Simulation summary

Formula, Symmetry, System, Functional, Electronic density of states near the Fermi level (within about 0.2 eV) [states/eV per atom], Near-E_F spin polarization [%], Highest spin magnetic moment among all atomic sites [μ_B]
rhombohedral RuNi2Cu, R3m, "(11-20)-oriented surface, 6.4 Å film", BLYP, 1.384, -29.58, 0.617